First-principles data

In4CdP4S (R3m), under biaxial strain of -1% in the (0001) plane by HSE => out-of-plane strain normal to (0001) 0.602 %
Sn2CoLa6 (P-62m), under biaxial strain of -0.75% in the (0001) plane by r²SCAN => out-of-plane strain normal to (0001) 0.812 %
V2NbTaPbO11 (R3m), under biaxial strain of +2% in the (0001) plane by r²SCAN => out-of-plane strain normal to (0001) -1.677 %
MoCs2I3Br3 (P-3m1), under biaxial strain of -2% in the (0001) plane by r²SCAN => out-of-plane strain normal to (0001) 0.882 %
D019 InTi3, under biaxial strain of -0.5% in the (0001) plane by r²SCAN => out-of-plane strain normal to (0001) 0.287 %
TiZr3SSe7 (P3m1), +2.4% biaxial strain in the (0001) plane by HSE06+D3 => out-of-plane strain normal to (0001) -0.911 %
Ni2Co4Ir (R3m), under biaxial strain of -2% in the (0001) plane by r²SCAN => out-of-plane strain normal to (0001) 1.210 %
Zr4S2Se5Te (P3m1), under biaxial strain of -1.5% in the (0001) plane by r2SCAN+D3(BJ) => out-of-plane strain normal to (0001) 0.706 %
vanadium(II) selenide (P63/mmc), under biaxial strain of -2% in the (0001) plane by r²SCAN (remark: not the ground state) => out-of-plane strain normal to (0001) 1.623 %
nickel titanium trioxide (R32), under biaxial strain of -3% in the (0001) plane by r²SCAN (remark: not the ground state) => out-of-plane strain normal to (0001) 2.833 %
ordered GaAs0.4Sb0.6 (R3m), under biaxial strain of +0.75% in the (0001) plane by r²SCAN => out-of-plane strain normal to (0001) -0.333 %
In4Al3NAs6 (R3m), +4.5% biaxial strain in the (0001) plane by r²SCAN => out-of-plane strain normal to (0001) -2.337 %
Pb3Ba (R-3m), under biaxial strain of -1.6% in the (0001) plane by r²SCAN => out-of-plane strain normal to (0001) 1.013 %
Ga3AlPSb3 (R3m), +0.5% biaxial strain in the (0001) plane by r²SCAN => out-of-plane strain normal to (0001) -0.242 %
Pt2PdSi4 (R-3m), under biaxial strain of -0.8% in the (0001) plane by r²SCAN => out-of-plane strain normal to (0001) 0.488 %
GaInSSe (R3m), under biaxial strain of +0.8% in the (0001) plane by HSE06+D3 => out-of-plane strain normal to (0001) -0.402 %
LaMnSbO6 (P312), +2% biaxial strain in the (0001) plane by GGA-PBEsol => out-of-plane strain normal to (0001) -2.194 %
ordered Al0.5Ga1.5O3 (R3), under biaxial strain of +2% in the (0001) plane by r²SCAN => out-of-plane strain normal to (0001) -1.321 %
TiNi2Si6 (P-3m1), -3% biaxial strain in the (0001) plane by r²SCAN => out-of-plane strain normal to (0001) 1.768 %
ZnCdMg2O4 (P3m1), under biaxial strain of +1.2% in the (0001) plane by r²SCAN => out-of-plane strain normal to (0001) -1.349 %
Gd2CN2O2 (P-3m1), under biaxial strain of +0.8% in the (0001) plane by GGA-PBEsol => out-of-plane strain normal to (0001) -0.617 %
InSb4Te7 (P-3m1), under biaxial strain of -0.8% in the (0001) plane by r2SCAN+D3(BJ) => out-of-plane strain normal to (0001) 0.863 %
NbZr2Hf2S10 (P3m1), under biaxial strain of +1% in the (0001) plane by r2SCAN+D3(BJ) => out-of-plane strain normal to (0001) -0.440 %
ordered Sn0.1875Ge0.75Si0.0625 (R3m), under biaxial strain of +0.8% in the (0001) plane by r²SCAN => out-of-plane strain normal to (0001) -0.336 %
Al4InAs4Sb (R3m), under biaxial strain of -0.5% in the (0001) plane by HSE => out-of-plane strain normal to (0001) 0.257 %
TiIn2RbCl6 (R3), under biaxial strain of +1.5% in the (0001) plane by GGA-PBEsol => out-of-plane strain normal to (0001) -3.389 %
MnK2GeF6 (R-3), under biaxial strain of +2% in the (0001) plane by HSE => out-of-plane strain normal to (0001) -2.099 %
ordered ZrSe1.6Te0.4 (P3m1), under biaxial strain of -1% in the (0001) plane by r2SCAN+rVV10 => out-of-plane strain normal to (0001) 0.491 %
Mg7S5Se2 (R-3m), under biaxial strain of -2.4% in the (0001) plane by HSE => out-of-plane strain normal to (0001) 1.297 %
Ni3PtCo2 (P3m1), under biaxial strain of -3.6% in the (0001) plane by GGA-PBEsol => out-of-plane strain normal to (0001) 2.369 %
Pt2Co3 (P-3m1), under biaxial strain of -0.75% in the (0001) plane by GGA-PBEsol => out-of-plane strain normal to (0001) 0.537 %
Sn2Ge2Si3 (R3m), under biaxial strain of +0.8% in the (0001) plane by r²SCAN => out-of-plane strain normal to (0001) -0.314 %